Computed values

Calculations on Ta at the (10-11)[1-210] symmetric tilt grain boundary in hcp Ru (substituting for Ru, 7.6 solute atoms per nm²) with r²SCAN yield a smallest distance between an tantalum atom and any ruthenium atom of 2.59 Å, a minimum Ta–Ta separation of 2.70 Å, a Bader charge of the Ta solute of 1.16 e and a dilation normal to the GB plane relative to the clean GB of 0.18 Å.

Calculations on substitutional Ta on Ru sites at the Σ3 (112)[1-10] STGB in CsCl-structured RuAl (2.29 solute atoms per nm²) with r²SCAN (remark: the solute changed the boundary's structure) yield a smallest distance between an tantalum atom and any ruthenium atom of 2.47 Å, a smallest distance between an tantalum atom and any aluminum atom of 2.70 Å, a Bader charge of the Ta solute of 0.90 e and a dilation normal to the GB plane relative to the clean GB of 0.06 Å.